Calculated properties

We ran r2SCAN on IrGaGe₃ in P3₁21 and found that its ρ is 9.13 g/cm^3, its E_coh per atom is 4.49 eV/atom and its DOS at the Fermi level is 0.327 per eV per atom.

When LuCoGe3 in Cmmm is calculated with r2SCAN, the ρ is 8.67 g/cm^3, the decomposition energy (negative if stable) is 19 meV atom⁻¹, the E_coh per atom is 4.57 eV/atom and the DOS at the Fermi level is 0.50 per eV per atom.

When LiScRu₄Sb₂ in P4/mmm is calculated with r2SCAN, the ρ is 9.55 g/cm^3, the decomposition energy (negative if stable) is 101 meV atom⁻¹, the E_coh per atom is 4.86 eV/atom and the DOS at the Fermi level is 0.44 per eV per atom.

When LaThNi₂Cu₂ in Imm2 is calculated with r2SCAN, the ρ is 8.84 g/cm^3, the decomposition energy (negative if stable) is 50 meV atom⁻¹, the E_coh per atom is 4.74 eV/atom and the DOS at the Fermi level is 0.72 per eV per atom.

When NaWO3 in Pm-3m is calculated with r2SCAN, the ρ is 7.27 g/cm^3, the decomposition energy (negative if stable) is 4 meV atom⁻¹, the E_coh per atom is 5.80 eV/atom and the DOS at the Fermi level is 0.19 per eV per atom.

We ran r2SCAN on SnGeO4 in P2/c and found that its ρ is 6.77 g/cm^3, its decomposition energy (negative if stable) is 35 meV atom⁻¹ and its E_coh per atom is 4.89 eV/atom.

We ran r2SCAN on Na₄CaMoO₆ in Fddd and found that its ρ is 3.74 g/cm^3, its decomposition energy (negative if stable) is 24 meV atom⁻¹ and its E_coh per atom is 4.65 eV/atom.

When Dy₅Pd₂Cd in I4/mcm is calculated with r2SCAN, the ρ is 9.26 g/cm^3, the decomposition energy (negative if stable) is 38 meV atom⁻¹ and the DOS at the Fermi level is 0.94 per eV per atom.

When Y2Ni2Br in P63/mmc is calculated with PBEsol, the ρ is 5.92 g/cm^3 and the DOS at the Fermi level is 0.83 per eV per atom.

We ran r2SCAN+rVV10 on ScTaF₈ in Pm3̄m and found that its ρ is 5.69 g/cm^3, its decomposition energy (negative if stable) is 165 meV atom⁻¹ and its E_coh per atom is 5.60 eV/atom.

We ran r2SCAN+rVV10 on SrSc2Se4 in Pnma and found that its ρ is 4.72 g/cm^3, its decomposition energy (negative if stable) is 32 meV atom⁻¹ and its E_coh per atom is 5.11 eV/atom.

When RbLi3ZnO3 in Cmme is calculated with r2SCAN, the ρ is 3.85 g/cm^3, the decomposition energy (negative if stable) is 37 meV atom⁻¹ and the E_coh per atom is 3.69 eV/atom.

We ran r2SCAN+rVV10 on BiCuOSe in P4/nmm and found that its ρ is 8.93 g/cm^3, its decomposition energy (negative if stable) is -11 meV atom⁻¹ and its E_coh per atom is 3.80 eV/atom. In the lab, it shows a density of 8.9 g/cm³ (298 K, theoretical density from unit cell).

When CaRhF5 in C2/c is calculated with r2SCAN, the ρ is 3.82 g/cm^3, the decomposition energy (negative if stable) is 33 meV atom⁻¹ and the E_coh per atom is 4.52 eV/atom.

We ran r2SCAN+rVV10 on Ba₃Sc₂O₅Cl₂ in I4/mmm and found that its ρ is 5.03 g/cm^3, its decomposition energy (negative if stable) is -21 meV atom⁻¹ and its E_coh per atom is 6.12 eV/atom.

When Ca₅Pd₂Pb in I4/mcm is calculated with r2SCAN, the ρ is 4.54 g/cm^3, the decomposition energy (negative if stable) is 2 meV atom⁻¹, the E_coh per atom is 3.33 eV/atom and the DOS at the Fermi level is 0.53 per eV per atom.